DFT results

Calculations on an H atom (neighbours Ga at 1.55 Å (which has 2 O); nearest O at 1.77 and 2.83 Å) at an O vacancy holding one H (charge 0; as H on metal; the missing O was bonded to 1 In, 1 Ga and 1 Zn; nearest metals Ga at 1.6 Å, In at 1.8 Å, Ga at 2.6 Å, Ga at 3.5 Å and Ga at 3.6 Å) in amorphous InGaZnO4 with LAK on r2SCAN geometries (remark: not checked against measurements; a learned potential made the glass; the structure isn't a minimum in HSE06; this form is never the stable one in HSE06) yield an isotropic ¹H hyperfine coupling of 270 MHz, a principal ¹H hyperfine value (smallest in size) of 267 MHz, a principal ¹H hyperfine value (middle in size) of 268 MHz and a principal ¹H hyperfine value (largest in size) of 277 MHz.